Calculated properties

crystal & symmetry & case & theory & result & lab value \\
\hline
rhombohedral Ti$_{2}$CSi & R$\bar{3}$m & (0001)-plane biaxial strain: +0.8% & SevenNet-l3i5 (machine-learned potential) & energy relative to the unstrained cell 1.389 meV/atom; mean in-plane stress, positive in tension 2.105 GPa & - \\
trigonal ScYAl$_{2}$O$_{6}$ & P$\bar{3}$m1 & - & DFT-PBEsol & hole mass (harmonic mean over directions) 1.138 m_e; shear modulus (Hill average) 94.36 GPa; Young's modulus (Hill average) 243.7 GPa; elastic constant C11 292.1 GPa; elastic constant C12 134.6 GPa & - \\
orthorhombic RbOH (rubidium hydroxide) & Cmcm & (001) plane strained biaxially by +2%, remaining dimensions unchanged & DFT-PBE & electron effective mass 0.49 electron masses & - \\
cubic Mo$_{6}$GaAs & Pm$\bar{3}$ & (001)-plane biaxial strain: -2% & DFT-PBE & volume 14.9 Å³ per atom & - \\
CrTiCN & Cm & - & DFT-PBE & lattice constant a 5.129 Å; lattice constant b 3.022 Å; lattice constant c 5.108 Å; density 5.618 g/cm³; mean distance to the nearest neighbour 2.079 Å; β of the conventional cell 109.9 ° & - \\
monoclinic BaSb$_{2}$ & P2$_{1}$/m & (001)-plane biaxial strain: -1.5% & DFT-PBEsol & calculated band gap 0.00 eV & - \\
SnTiSe4 & I-4 & - & MACE-MPA-0 (machine-learned potential) & elastic constant C44 1.09 GPa; Poisson's ratio (Hill average) 0.154; longitudinal speed of sound in a polycrystal 1.232 km/s; transverse speed of sound in a polycrystal 0.788 km/s; elastic Debye temperature 79.56 K & - \\
cubic calcium titanate & - & at 2.5 gigapascals & DFT (LDA) & calculated band gap 1.85 eV & CaTiO3 (perovskite, Pnma) at ambient pressure: band gap 3.5 eV (approximate) \\